Q: What does r2SCAN meta-GGA give for RhCu6F12 (R-3)?
A: The fractional change in magnetic moment per fractional change in volume is -0.07 and the bulk modulus of elasticity is 72.3 GPa.

Task: estimate the r2SCAN meta-GGA result for η-carbide Co6Mo6C.
Answer: fractional change in magnetic moment per fractional change in volume 1.44 and bulk modulus of elasticity 261 GPa

Q: What does r2SCAN meta-GGA give for Ga2RhCo (P4/mmm)?
A: The fractional change in magnetic moment per fractional change in volume is 2.46 and the bulk modulus of elasticity is 191 GPa.

Task: estimate the r2SCAN meta-GGA result for BaSr3Ga (C2/m).
Answer: fractional change in magnetic moment per fractional change in volume 0.70 and bulk modulus of elasticity 15.3 GPa